Formula  Case  Theory  Remark  Result
MgZnO₂, Pmc2₁ phase, with 12.5% of Mg replaced by Ce (2.6 × 10^21 cm^-3)  ordered alloy, periodically repeated neutral dopants, lattice constants fixed at the undoped r2SCAN values, no SOC  TASK on r2SCAN geometries  not checked against measurements  total spin moment per impurity 1.23 μB; atom-resolved magnetic moment M(Ce) 1.02 μB; spin moment on the atoms adjacent to Ce -0.06 μB
N-site-doped AlN (P63mc, [Te]/([Te]+[N]) = 2.78%, N_Te = 1.3×10²¹ cm⁻³)  neutral dopants in periodic images, cell of undoped host at r2SCAN, Cs, no SOC  HSE06 on r2SCAN geometries  not checked against measurements  total spin moment per impurity 1 μB; atom-resolved magnetic moment M(Te) 0.00 μB; spin moment on the atoms adjacent to Te 0.14 μB
Ta-doped rutile GeO₂ (P42/mnm) with 4.17% of the Ge sites substituted (1.5×10²¹ cm⁻³)  regularly spaced neutral dopants, constrained to the pristine r2SCAN cell, no SO coupling  LAK on r2SCAN geometries  not checked against measurements  total spin moment per impurity 0.97 μB; atom-resolved magnetic moment M(Ta) 0.68 μB; spin moment on the atoms adjacent to Ta -0.05 μB
InGaZnO₄:Ce (R3m, 11.1% substitution on the In site, [Ce] = 1.4×10²¹ cm⁻³)  ordered uncharged dopants in a crystal with separate gallium and zinc layers, r2SCAN-optimized lattice of the undoped material, spin-orbit effects ignored  TASK on r2SCAN geometries  not checked against measurements; dopant states pin the Fermi level, so the carrier count is an estimate  total spin moment per impurity 0.81 μB; atom-resolved magnetic moment M(Ce) 0.78 μB; spin moment on the atoms adjacent to Ce -0.05 μB
In-site-doped In₂O₃ (Ia-3) with [Ce]/([Ce] + [In]) = 3.12% (9.5×10²⁰ cm⁻³)  dopants: neutral and periodic, site neighbors: 6 O, lattice: undoped r2SCAN, site symmetry: 2, SOC: off  DFT-r2SCAN  not checked against measurements; another form is close in energy, and other methods may prefer it; dopant states pin the Fermi level, so the carrier count is an estimate  total spin moment per impurity -0.48 μB; atom-resolved magnetic moment M(Ce) -0.47 μB; spin moment on the atoms adjacent to Ce 0.04 μB
4H-SiC:V (P63mc, [V] = 1.3×10²¹ cm⁻³, 2.78% of Si sites)  periodic neutral impurity centers of C1h symmetry, pseudo-cubic site with a first shell of 4 C, pristine r2SCAN lattice vectors, non-SOC calculation  HSE06 on r2SCAN geometries  not checked against measurements; another form is close in energy, and other methods may prefer it  total spin moment per impurity 1 μB; atom-resolved magnetic moment M(V) 1.00 μB; spin moment on the atoms adjacent to V -0.09 μB
β polymorph of Ga₂O₃ (C2/m) with 6.3×10²⁰ niobium atoms per cm³ in place of 1.67% of its gallium atoms  ordered array of neutral impurities, 6 nearest-neighbor O, pure host's r2SCAN lattice, local symmetry Cs, spin-orbit coupling neglected  LAK on r2SCAN geometries  not checked against measurements; dopant states pin the Fermi level, so the carrier count is an estimate  total spin moment per impurity 1.2 μB; atom-resolved magnetic moment M(Nb) 0.93 μB; spin moment on the atoms adjacent to Nb 0.01 μB
γ-InSe in space group R3m with Cl on 6.25% of its Se sites, N(Cl) = 1.1×10²¹ cm⁻³  bulk layered crystal, neutral periodic doping, site neighboring 3 In on the upper (+z) half of its layer, lattice not relaxed after doping (undoped r2SCAN+rVV10), without SOC  LAK on r2SCAN+rVV10 geometries  not checked against measurements  total spin moment per impurity 0.59 μB; atom-resolved magnetic moment M(Cl) 0.07 μB; spin moment on the atoms adjacent to Cl 0.16 μB
Ta-doped rutile GeO₂ (P42/mnm) with 6.25% of the Ge sites substituted (2.2×10²¹ cm⁻³)  regularly spaced neutral dopants, constrained to the pristine r2SCAN cell, no SO coupling  DFT-r2SCAN  not checked against measurements; dopant states pin the Fermi level, so the carrier count is an estimate  total spin moment per impurity 0.92 μB; atom-resolved magnetic moment M(Ta) 0.64 μB; spin moment on the atoms adjacent to Ta -0.05 μB
GaAs:Hf (F-43m, [Hf] = 1.4×10²¹ cm⁻³, 6.25% of the Ga sublattice)  regularly spaced neutral dopants, constrained to the pristine r2SCAN cell, no SO coupling  LAK on r2SCAN geometries  not checked against measurements  total spin moment per impurity 1 μB; atom-resolved magnetic moment M(Hf) 0.46 μB; spin moment on the atoms adjacent to Hf -0.05 μB
2H-stacked MoTe₂ (P63/mmc) in which fluorine substitutes for 2.08% of the tellurium atoms (impurity density 5.4×10²⁰ cm⁻³)  layered bulk, q = 0 dopants in a periodic supercell, cell fixed at the host r2SCAN+rVV10 lattice, dopant site m, spin-orbit coupling not included  r2SCAN on r2SCAN+rVV10 geometries  not checked against measurements; another form is close in energy, and other methods may prefer it  total spin moment per impurity 1 μB; atom-resolved magnetic moment M(F) 0.03 μB; spin moment on the atoms adjacent to F 1.01 μB
HfS₂ (P-3m1) with 2.08% of the Hf sites occupied by V (3.1×10²⁰ cm⁻³)  ordered uncharged dopants in a bulk layered crystal, r2SCAN+rVV10-optimized lattice of the undoped material, spin-orbit effects ignored  TASK on r2SCAN+rVV10 geometries  not checked against measurements  total spin moment per impurity 1 μB; atom-resolved magnetic moment M(V) 1.25 μB; spin moment on the atoms adjacent to V -0.23 μB